When the process MgBr(g) + e⁻ → Mg⁺(g) + Br(g) + 2e⁻ is calculated with CCSD(T)//ωB97X-D3(BJ) (remark: not checked against measurements), the thermochemical threshold energy at 0 K is 10.21 eV.
We ran r2SCAN-D4//ωB97X-D3(BJ) on e + OsH → Os+ + H- + e (ion-pair production, gas phase) (remark: not checked against measurements) and found that its thermochemical threshold energy at 0 K is 10.32 eV.
We ran CCSD(T)//ωB97X-D3(BJ) on the gas-phase reaction e + RhO$_2$ → RhO + O⁺ + 2e (remark: not checked against measurements; some of this molecule's thresholds have a large triples correction) and found that its thermochemical threshold energy at 0 K is 18.19 eV.
We ran PBE0-D3(BJ)//ωB97X-D3(BJ) on the Cl⁻ + MoO$_2$H⁺ (rearranged) ion-pair channel of gas-phase MoO$_2$HCl under electron impact (remark: not checked against measurements) and found that its thermochemical threshold energy at 0 K is 8.87 eV.
We ran CCSD(T)//ωB97X-D3(BJ) on gas-phase negative ion formation via e⁻ + HfCl$_2$(NH$_2$)$_2$ → HfCl(NH$_2$)$_2$ + Cl⁻ (remark: not checked against measurements) and found that its thermochemical threshold energy at 0 K is 1.82 eV.
We ran PBE0-D3(BJ)//ωB97X-D3(BJ) on the gas-phase ion-pair formation e⁻ + TaPhF4 → TaPhF3⁺ + F⁻ + e⁻ (remark: not checked against measurements) and found that its thermochemical threshold energy at 0 K is 9.26 eV.
When the gas-phase dissociative ionization e⁻ + AlH(OMe) → AlH + OCH3⁺ (rearranged) + 2 e⁻ is calculated with ωB97M-V//ωB97X-D3(BJ) (remark: not checked against measurements), the thermochemical threshold energy at 0 K is 10.41 eV.
We ran CCSD(T)//ωB97X-D3(BJ) on the electron-induced heterolytic cleavage ClO$_3$ → ClO$_2$⁺ + O⁻ in the gas phase (remark: not checked against measurements) and found that its thermochemical threshold energy at 0 K is 10.45 eV.
When ion-pair production in the gas phase (e + SiCl$_2$(OH$_2$) → H$_2$O⁺ + SiCl$_2$⁻ + e) is calculated with r2SCAN-D4//ωB97X-D3(BJ) (remark: not checked against measurements), the thermochemical threshold energy at 0 K is 11.51 eV.
We ran PBE0-D3(BJ)//ωB97X-D3(BJ) on dissociative electron attachment to gas-phase CF$_3$COOH forming HOCO⁻ and CF$_3$ (parent molecule: trifluoroacetic acid) (remark: not checked against measurements) and found that its thermochemical threshold energy at 0 K is 2.43 eV.
When the gas-phase dissociative ionization e⁻ + InCl3(NCMe) → InCl2(NCMe) + Cl⁺ + 2 e⁻ (NCMe: acetonitrile) is calculated with B2GP-PLYP-D3(BJ)//ωB97X-D3(BJ) (remark: not checked against measurements), the thermochemical threshold energy at 0 K is 16.84 eV.
We ran ωB97M-V//ωB97X-D3(BJ) on the capture of a free electron by vapor-phase Pd(PF$_3$)$_3$ with dissociation to Pd(PF$_3$)$_2$⁻ + PF$_3$ (remark: not checked against measurements) and found that its thermochemical threshold energy at 0 K is 0.28 eV.